{"formula": "cesium cerium chloride Cs2CeCl6", "sg": "P-3m1", "xc": "PET-OMat-S (machine-learned potential)", "bulk modulus [GPa]": 9}